Computed values

At the hybrid DFT (HSE06) level, orthorhombic TlPb2BiTe4 (space group Cmmm, orthorhombic) shows a computed band gap of 0.83 eV.
At the hybrid DFT (HSE06) level, monoclinic AgMgInTe3 (space group Cm, monoclinic) shows a computed direct band gap of 1.24 eV.